Calculated properties

InGa5BSb7 (R3m); PET-OMAD-S (machine-learned potential); isotropic shear modulus μ (Hill approximation) 25.36 GPa; Young's modulus E in the Hill approximation 65.24 GPa; C11 85.46 GPa; C12 32.28 GPa; C13 29.55 GPa; C33 105.3 GPa
Ta4WCr3N4 (Amm2); MACE-MPA-0 (machine-learned potential); isotropic shear modulus μ (Hill approximation) 115.6 GPa; Young's modulus E in the Hill approximation 305.1 GPa; ν (Hill average) 0.319; isotropic aggregate VP 5.664 km/s; transverse sound velocity vt of the polycrystalline aggregate 2.918 km/s; θD^el 432.1 K
Cd3STe2 (Imm2, #44); PET-OMat-S (machine-learned potential); isotropic shear modulus μ (Hill approximation) 14.70 GPa; Young's modulus E in the Hill approximation 39.23 GPa; ν (Hill average) 0.335; isotropic aggregate VP 3.342 km/s; transverse sound velocity vt of the polycrystalline aggregate 1.666 km/s; θD^el 174.1 K
In4BSb2As3 (R3m, #160); PET-OMAD-S (machine-learned potential); isotropic shear modulus μ (Hill approximation) 16.68 GPa; Young's modulus E in the Hill approximation 45.17 GPa; C11 65.47 GPa; C12 43.43 GPa; C13 36.60 GPa; C33 108.6 GPa
ordered Mg0.25Cd0.75Se0.5Te0.5 (Cmm2, #35); PET-MAD-S 1.6 (machine-learned potential); isotropic shear modulus μ (Hill approximation) 13.89 GPa; Young's modulus E in the Hill approximation 37.50 GPa; ν (Hill average) 0.350; isotropic aggregate VP 3.428 km/s; transverse sound velocity vt of the polycrystalline aggregate 1.647 km/s; θD^el 174.7 K
hafnium germanate (HfGeO4) (I41/amd, #141); r2SCAN meta-GGA; isotropic shear modulus μ (Hill approximation) 95.55 GPa; Young's modulus E in the Hill approximation 250.7 GPa; C11 395.1 GPa; C12 84.10 GPa; C13 148.5 GPa
Ag3CuTl4Te8 (P-4); PET-OMat-S+D3(BJ) (machine-learned potential); isotropic shear modulus μ (Hill approximation) 11.05 GPa; Young's modulus E in the Hill approximation 30.31 GPa; C11 46.41 GPa; C12 34.79 GPa; C13 35.62 GPa; C33 49.43 GPa
HfRh4In2Si (hafnium rhodium indium silicide) (P4/mmm, #123); MACE-MPA-0 (machine-learned potential); isotropic shear modulus μ (Hill approximation) 49.79 GPa; Young's modulus E in the Hill approximation 136.2 GPa; C11 221.5 GPa; C12 144.9 GPa; C13 146.8 GPa; C33 231.5 GPa